Si(111)-H surface (one H on each top Si atom) at an adsorbed HF coverage of 0.9 per nm², reaction HF(g) → HF(surface, split or whole), 1.15 nm^2 surface supercell / RPBE//r²SCAN+rVV10 (remark: r2SCAN+rVV10 missed its lab check on metals; a rebuilt layer, which a real surface needn't reach) / mean reaction energy (from zero up to this coverage): -0.18 eV
fluorosilicate glass (SiOF) with 7% F (modelled as Si36F8O68), reaction Si-O + HF → Si-F + H-O of one molecule with one Si-O bond, at one 1.63 Å bond picked for a low product, with the attacked Si bonded to 4 O, and the leaving O to 2 Si at an angle of 123° to the bond / PBE0-D3(BJ) on r²SCAN+rVV10 geometries (remark: the glass is a bond-switching model) / calculated gap of the cell at Γ (before the molecule comes): 8.41 eV / calculated gap of the cell at Γ (with the molecule beside it, before it reacts): 8.37 eV / calculated gap of the cell at Γ (at the transition state): 8.38 eV / calculated gap of the cell at Γ (in the product): 8.36 eV